- the gas-phase dissociation GaMe2(NHMe)⁺ → GaMe2 + NHMe⁺ (rearranged): ωB97M-V//ωB97X-D3(BJ) (remark: not checked against measurements) dissociation energy at 0 K 1.72 eV
- gas-phase dissociation Ga(acac)2⁺ → Ga(acac) + acac⁺ (rearranged), acac: acetylacetonato: ωB97M-V//ωB97X-D3(BJ) (remark: not checked against measurements) dissociation energy at 0 K 5.59 eV
- the gas-phase dissociation Si(CH2tBu)Cl3⁺ → Si(CH2tBu)Cl2 + Cl⁺: ωB97M-V//ωB97X-D3(BJ) (remark: not checked against measurements) dissociation energy at 0 K 8.00 eV
- the gas-phase dissociation tBuCOOH⁺ → (CH3)3CCO⁺ + OH, parent molecule: pivalic acid: ωB97M-V//ωB97X-D3(BJ) (remark: not checked against measurements) dissociation energy at 0 K 1.19 eV
- SiH3 elimination from gaseous BH2(SiH3)⁺ yielding BH2⁺: ωB97M-V//ωB97X-D3(BJ) (remark: not checked against measurements) dissociation energy at 0 K 2.30 eV
- breakup of the free negative ion SnHF⁻ into SnF⁻ and H fragments: ωB97M-V//ωB97X-D3(BJ) (remark: not checked against measurements) dissociation energy at 0 K 2.62 eV
- gas-phase elimination of atomic hydrogen from SeHF⁺ yielding SeF⁺: ωB97M-V//ωB97X-D3(BJ) (remark: not checked against measurements) dissociation energy at 0 K 3.01 eV
- gas-phase dissociation SiMe(NMe2)2⁺ → Si(NMe2)2⁺ + CH3: ωB97M-V//ωB97X-D3(BJ) (remark: not checked against measurements) dissociation energy at 0 K 4.20 eV
- breakup of the free negative ion HfF(OH)2⁻ into Hf(OH)2 and F⁻ fragments: ωB97M-V//ωB97X-D3(BJ) (remark: not checked against measurements) dissociation energy at 0 K 3.91 eV
- gas-phase dissociation GaMe2(NHtBu)⁻ → GaMe(NHtBu) + CH3⁻: ωB97M-V//ωB97X-D3(BJ) (remark: not checked against measurements; the ion is at best metastable) dissociation energy at 0 K 2.96 eV
- gas-phase dissociation Si(iPr)F3⁻ → Si(iPr)F2 + F⁻: ωB97M-V//ωB97X-D3(BJ) (remark: not checked against measurements; the ion is at best metastable; a dipole-bound anion wouldn't show in this basis) dissociation energy at 0 K 2.81 eV
- breakup of the free As(SiH3)3⁻ ion into separated As(SiH3)2 and SiH3⁻ fragments: ωB97M-V//ωB97X-D3(BJ) (remark: not checked against measurements) dissociation energy at 0 K 1.44 eV
- the gas-phase dissociation AsOBr3⁻ → AsBr3 + O⁻: ωB97M-V//ωB97X-D3(BJ) (remark: not checked against measurements) dissociation energy at 0 K 4.59 eV
- dissociation of rearranged CH2BrI⁺ into CH2Br⁺ and I in the gas phase: ωB97M-V//ωB97X-D3(BJ) (remark: not checked against measurements) dissociation energy at 0 K 1.17 eV
- gas-phase dissociation BH2(AsH3)⁻ (rearranged) → BH(AsH3) + H⁻: ωB97M-V//ωB97X-D3(BJ) (remark: not checked against measurements; a ground state's spin is unsure; a species has a lower, rearranged form) dissociation energy at 0 K 7.13 eV
- Li + O2CH⁻ dissociation channel of gaseous Li(O2CH)⁻: ωB97M-V//ωB97X-D3(BJ) (remark: not checked against measurements; more diffuse functions might bind the anion more) dissociation energy at 0 K 1.93 eV
- gas-phase elimination of atomic oxygen from MnOF2⁺ yielding MnF2⁺: ωB97M-V//ωB97X-D3(BJ) (remark: not checked against measurements; unsure, as CCSD(T) disagrees; spin-contaminated) dissociation energy at 0 K 2.04 eV
- gas-phase dissociation Hf(NMe2)2(OH)⁺ → Hf(NMe2)(OH)⁺ + NMe2: ωB97M-V//ωB97X-D3(BJ) (remark: not checked against measurements) dissociation energy at 0 K 4.25 eV
- gas-phase dissociation YMeCl2⁺ → YCl2⁺ + CH3: ωB97M-V//ωB97X-D3(BJ) (remark: not checked against measurements) dissociation energy at 0 K 0.89 eV
- the gas-phase dissociation YMeCl2⁻ → YMeCl⁻ + Cl: ωB97M-V//ωB97X-D3(BJ) (remark: not checked against measurements) dissociation energy at 0 K 5.35 eV
- formation of the SiF3⁻ product ion from gas-phase SiF3(OSiH3)⁻ by SiH3O loss: ωB97M-V//ωB97X-D3(BJ) (remark: not checked against measurements; the ion is at best metastable) dissociation energy at 0 K 3.11 eV
- gas-phase fragmentation of the rearranged SiH2(AsH3)⁺ cation to H⁺ and neutral SiH(AsH3): ωB97M-V//ωB97X-D3(BJ) (remark: not checked against measurements) dissociation energy at 0 K 9.61 eV
- gas-phase dissociation Sn(dmamp)2⁺ → Sn(dmamp) + dmamp⁺ (rearranged), dmamp: 1-dimethylamino-2-methyl-2-propoxo: ωB97M-V//ωB97X-D3(BJ) (remark: not checked against measurements) dissociation energy at 0 K 2.00 eV
- the gas-phase dissociation MoH2F4⁺ (rearranged) → MoHF4 + H⁺: ωB97M-V//ωB97X-D3(BJ) (remark: not checked against measurements) dissociation energy at 0 K 6.78 eV